{"compound": "substrate-free ZrO₂ film 6 cation layers thick, cut parallel to the (001) plane of the tetragonal P42/nmc crystal", "system": "indexing cell: 3.6 × 3.6 × 5.2 Å, adsorbate: O (as peroxide), coverage per face: 2 O per 26 Å² cell", "method": "r2SCAN+rVV10", "remark": "not checked against measurements; the k-mesh can miss a band edge", "mean IE of the two faces [eV]": 6.66, "electron affinity referenced to the mean vacuum level of the two surfaces [eV]": 3.66, "calculated band gap E_g (counting any surface states) [eV]": 3.0}